compound	symmetry	functional	remark	formation enthalpy [eV atom⁻¹]
NbMoSe2S2	P-6m2, #187	r2SCAN+D3(BJ)-ATM+SOC	doubtful: it includes the strain energy of another functional's geometry	-0.99
HfSSe	P3m1, #156	DFT (PBE)	doubtful: it includes the strain energy of another functional's geometry	-1.44
K2RbBiCl6	Fm-3m, #225	DFT (r2SCAN)	-	-1.72
GaAl2BAs4	P3m1, #156	DFT (PBEsol)	-	-0.13
InGa2AlO6	R3, #146	DFT (PBE)	doubtful: it includes the strain energy of another functional's geometry	-1.98
B12PbGe	P4/mmm, #123	PET-MAD-S 1.6 (machine-learned potential)	-	0.22
CdSnO2	P4mm, #99	MACE-MPA-0+D3(BJ) (machine-learned potential)	-	-1.16
VGaO2F2	C2/c, #15	PBE+U	-	-2.58
AuAlO2	P4/mmm	DFT (PBE)	doubtful: it includes the strain energy of another functional's geometry	-1.12
LaMg2	P63/mmc, #194	PET-OMat-S (machine-learned potential)	-	-0.11
Ca2ZrTiO6	P4/mmm, #123	DFT (PBE)	doubtful: it includes the strain energy of another functional's geometry	-3.06
Ca2ScNbO6	P4/mmm	revPBE	doubtful: it includes the strain energy of another functional's geometry	-2.84
AgInNF	P3m1, #156	DFT (LDA)	doubtful: it includes the strain energy of another functional's geometry	-0.15
RbThCuS3	Cmcm, #63	optB86b-vdW	doubtful: it includes the strain energy of another functional's geometry	-1.62
HfZrO4	I-4m2, #119	DFT (PBEsol)	-	-3.56
In5GaSe5S	P3m1, #156	SevenNet-l3i5+D3(BJ) (machine-learned potential)	-	-0.50